NaCaCoH6 [F-43m, #216] by r²SCAN -> calculated bandgap energy 2.52 eV